DFT results

When Mo(PF₃)₆(g) + 6 (CH₃)₂NNH₂(g) → Mo(s) + 12 HCN(g) + 6 PH₃(g) + 18 HF(g) is calculated with RPBE//rev-vdW-DF2 (remark: this method missed its lab check, putting depositions too far uphill), the electronic reaction energy is 22.87 eV, the reaction free energy with each gas at 1 bar (200 °C) is -1.89 eV, the reaction free energy with each gas at 1 bar (300 °C) is -6.33 eV and the reaction free energy with each gas at 1 bar (400 °C) is -10.77 eV. When the reaction RuCl2(CO)3(g) + CH3OH(g) → Ru(s) + HCHO(g) + 3 CO(g) + 2 HCl(g) is calculated with RPBE//rev-vdW-DF2 (remark: this method missed its lab check, putting depositions too far uphill), the electronic reaction energy is 3.14 eV, the reaction free energy with each gas at 1 bar (200 °C) is 0.12 eV, the reaction free energy with each gas at 1 bar (300 °C) is -0.41 eV and the reaction free energy with each gas at 1 bar (400 °C) is -0.95 eV.